Computed values

When K3Nb3O6(BO3)2 in P31m, #157 is calculated with DFT-r2SCAN, the me* (DOS) is 0.81 mₑ, the NC (300 K) is 1.8e+19 cm^-3, the energy of the next conduction band above the lowest one is 0.32 eV, the effective hole mass is 8.1 mₑ, the m*_DOS,h is 11 mₑ and the valence band effective density of states Nv at 300 K is 9.7e+20 cm^-3.
When Rb2CaHg2Se4 in C2/m is calculated with r²SCAN+rVV10, the energy above the convex hull is 16 meV per atom, the cohesive energy is 2.94 eV/atom, the theoretical density is 5.76 g/cm³ and the formation energy E_f calculated with spin–orbit coupling (SOC) is -1.146 eV/atom.